1. a-GaZnO (Ga:Zn = 2:1), O atom (bonded to 3 Ga; 3.64 Å from the defect) at interstitial H (charge +1; as a hydroxyl; nearest metals Ga at 2.3 Å, Zn at 2.5 Å, Zn at 2.5 Å, Ga at 2.9 Å and Ga at 3.1 Å): r²SCAN (remark: not checked against measurements; a learned potential made the glass; without the cell's charged background, about 0.2 eV higher per unit of positive charge; with the core hole its sign may differ) initial-state contribution to the O 1s binding energy shift from the average over O atoms in the defect-free film -0.40 eV, change in the atom's initial-state O 1s binding energy on introducing the defect 0.29 eV